First-principles data

Crystal; Case; Method; Remark; Result
grain-boundary Ni in fcc Cu (Σ13 symmetric tilt, plane (320), axis [001]); substituting for Cu, 1.45 solute atoms per nm²; DFT-r2SCAN; the solute's site lies off the boundary plane; "shortest Ni-Cu contact 2.35 angstrom; net Bader charge of the Ni solute atom -0.09 e; increase in normal expansion over the pure, solute-free grain boundary -0.02 angstrom"
AlSb; Au_Al, with the pure elements as reservoirs; DFT-HSE06; not checked against measurements; "midgap formation energy 1.47 eV; thermodynamically stable charge state at EF = E_VBM + Eg/2 -2 e; E_form at the VBM (q = 0) 1.94 eV; E_form at the VBM (q = -1) 2.39 eV; E_form at the VBM (q = -2) 3.22 eV"
a-In–Ga–Zn–O with cation ratio In:Ga:Zn = 1:3:2; "Zn atom (bonded to 4 O; 3.91 Å from the defect) at interstitial H (charge -1; as H on metal; nearest metals In at 1.8 Å, In at 2.3 Å, Ga at 2.4 Å, Ga at 2.7 Å and Ga at 3.1 Å)"; HSE06 on r2SCAN geometries; "such values missed their lab check; a learned potential made the glass; usually not the lowest form at this charge; includes a lasting rearrangement of the glass; the sign means little, as η is near 1"; electric quadrupole interaction constant C_Q(⁶⁷Zn) -24.8 MHz
AlHCl2 adsorbed on Al/Cu-terminated θ-CuAl2(101); -; RPBE//rev-vdW-DF2; the same calculation in rev-vdW-DF2 missed its lab check on binding energies; "G_ads (harmonic), 10 Pa, 200 °C 0.52 eV; G_ads (harmonic), 10 Pa, 300 °C 0.78 eV; G_ads (harmonic), 10 Pa, 400 °C 1.03 eV"
a-HfO₂-coated WS₂ monolayer; "Hf atom (bonded to 5 O at 2.00 to 2.29 Å and 1 Hf at 3.79 Å; 2.0 Å from the defect's centre; 5.5 Å into the amorphous HfO2 from the interface) at an O vacancy (charge 0; 4.2 Å into the amorphous HfO2 from the interface) in a stack"; PBEsol ΔSCF on HSE06+D3(BJ) geometries; "atoms' shifts narrowly missed their lab check; one small model of the interface; the frozen core made Hf's shifts 21% too large in test molecules"; "Hf 4f core-level shift relative to the same atom in the defect-free structure -0.33 eV; Hf 4f core-level shift in the initial-state approximation, with respect to the same atom in the absence of the defect 0.15 eV; ΔEB^final(Hf 4f), screening term only, vs. the same atom without the defect -0.48 eV"
bare (010) β-Ga₂O₃; Cl atom (bonded to 2 Ga of the surface) of reacted TaCl5 (split into Cl4Ta (on Ga and O) and Cl (on Ga)), coverage 0.73 per nm²; r2SCAN on r2SCAN+rVV10 geometries; "the surface is metastable, as it has a lower form; other products may be lower"; "net Bader charge of the chlorine atom in the ground state -0.55 e; Bader charge of Cl with the core hole (hole charge included) 0.10 e; adsorbate Bader electron gain in the core-hole state (overstates charge transfer) 0.27"
a-In-Zn-O (cation ratio In:Zn = 1:1); O atom (neighbours Zn at 1.84 Å (which has 4 O), Zn at 1.90 Å (4 O), In at 2.09 Å (5 O)), defect-free, quenched sample 5, 1 eV broadening, energy scale calibrated to ZnO's measured peak; LAK with a full core hole on r2SCAN geometries; "not checked against measurements; a learned potential made the glass"; "maximum cross-section σ_max of the 1st of 4 O K-edge absorption peaks 0.76 Mb; O K-edge absorption cross section at the 2nd of 4 peaks 0.81 Mb; peak absorption cross section σ_peak at the oxygen K edge (3rd peak out of 4) 0.54 Mb; σ_peak (O K-edge, peak 4 of 4) 0.32 Mb"
saddle point for the gas-phase IrCl₃ + SiH₂Cl₂ → Ir(SiHCl₂)Cl₂ + HCl silylation reaction; triplet path, step 1 of 2; ωB97X-D3(BJ); -; "imaginary-mode wavenumber (magnitude) 155 1/cm; length of the additional Ir-H bond between the two reactants 1.63 angstrom; Mayer bond order of the additional Ir–H bond between the two reactants 0.59; Σq_Hirshfeld (atoms of reactant 1) -0.09 e; summed atomic spin populations Σρ_spin of the reactant 1 fragment 1.98"